DFT results

HSE06 run on beta-Si3N4, nitrogen-site selenium, site: N, Wyckoff 2c (3-fold axis), charge state: -1 (remark: its small supercell probably lowers the symmetry) finished: distance between Se and its nearest Si neighbour = 2.14 Å, Se–Si stretching force constant for the nearest Si atom = 16.5 eV/Å², Se–Si distance to the 2nd nearest Si atom = 2.16 Å, radial Se–Si force constant kr (2nd closest neighbouring Si atom) = 15.5 eV/Å², distance between Se and its 3rd closest Si neighbor = 3.06 Å, Se–Si stretching force constant for the 3rd nearest Si atom = 1.5 eV/Å²